Calculated properties

Within PBEsol, a (110)-oriented film of AlNiP (film thickness ~12 Å, plane indexed on the ordered lattice, In replacing the outermost Al atoms) is found to have a work function Φ of 4.29 eV.

A (110) film of NbPdZn2 (about 8 Å thick (on the ordered crystal's own axes), with W for the outermost Nb) was studied in PBEsol, where its work function Φ equals 4.63 eV.

The (100) facet of SnPb$_4$Te$_5$ [I4/mmm] (film thickness 6.8 Å) was studied in r²SCAN (remark: doubtful), where its work function Φ equals 4.21 eV.

The (010) facet of GaZn$_2$Ir$_3$ [Cmmm] (film thickness 19.1 Å) was studied in r²SCAN, where its work function Φ equals 5.03 eV.

The (001) facet of Ir$_6$MnTi$_5$ [P2/m] (film thickness 6.6 Å) was studied in PBEsol (remark: not the ground state), where its work function Φ equals 4.58 eV.

Within rVV10, an ultrathin sheet of RuMnSe$_2$ [P$\bar{4}$m2] (1L) is found to have a work function Φ of 4.35 eV.

Within HSE06, the (11-20) surface of LaAg2Sn [P63/mmc] (11.9 Å film) is found to have a work function Φ of 3.70 eV.

Within HSE06, the (111) surface of Mn3Rh [Pm-3m] (4.1 Å film) is found to have a work function Φ of 4.99 eV.